Task: estimate the r2SCAN+rVV10 result for the reaction Sn-O + CH3OH → Sn-OCH3 + H-O of one molecule with one Sn-O bond in SnO2 (amorphous) (state: pre-reaction complex, site: one bond selected for low TS energy, length: 1.92 Å, attacked Sn neighbours: 6 O, leaving O neighbours: 2 Sn, bond angle at leaving O: 140°) (remark: a learned potential made the glass; other bonds change too).
Answer: distance between the attacked Sn and the leaving O 1.93 Å, r(Sn_attacked–O_molecule) 4.15 Å, separation of the migrating hydrogen from the molecule-derived oxygen 1.12 Å and O(leaving)–H(transferred) distance 3.90 Å